First-principles data

formula, space group, case, functional, remark, result
AgBi3O2(PO4)2, P1, hydrogen interstitial, DD-RSH-CAM, -, transition level ε(+/-) measured from the VBM 3.95 eV; transition level ε(+/-) measured down from the CBM 1.12 eV
ZrAl3-type Pd3In, I4/mmm, "(114) surface, ending in Pd3In over Pd3In", DFT-r2SCAN, -, γ_surf 1.32 J m-2
CaAl2Si2-type BaMg2As2, P-3m1, substitutional lanthanum on the barium site, DFT-HSE06, -, transition level ε(+/0) measured from the VBM 1.64 eV; donor ionization energy (+/0) 0.03 eV
ZnBe2Se3, Cc, "substitutional nitrogen on the selenium site, Wyckoff site 4a, (x, y, z) = (0.13, 0.26, 0.87), atomic chemical potentials minimizing the defect formation energy", r²SCAN with HSE06 band edges, -, formation energy at the VBM for charge state +1 3.74 eV; formation energy at the VBM for charge state 0 3.00 eV; formation energy at the VBM for charge state -1 3.10 eV
(101)-oriented ZnBeTe2 surface, I-42d, "terminated by half a layer of Zn over Te, from the bulk band edges", DFT-HSE06, -, electron affinity χ 2.83 eV
Na2PbI4, Cmmm, "sodium on the lead site, in the growth regime where the defect forms most readily", r²SCAN+rVV10 with HSE06 band edges, further charges may be stable, defect formation energy E^f for a mid-gap Fermi level 0.44 eV
Ba2Cu2Cd2S5, C2/m, Li on Cd's site, r²SCAN with HSE06 band edges, further charges may be stable, number of unpaired electrons in the 0 charge state 1; number of unpaired electrons in the -1 charge state 0.00
PdAgAu2, P4/mmm, "(100) surface, ending in AgAu over PdAu", DFT-r2SCAN, -, work function Φ 4.73 eV